Computed values

ordered Sn0.5Si0.5O2 in Pc, no. 7 was studied in r²SCAN, where its average distance d_avg from Si to the 4 nearest atoms equals 1.620 angstrom.
GeHfSiO6 in P2, no. 3 was studied in PBE, where its average distance d_avg from Si to the 4 nearest atoms equals 1.632 angstrom and its average distance d_avg from Hf to the 4 nearest atoms equals 1.948 angstrom.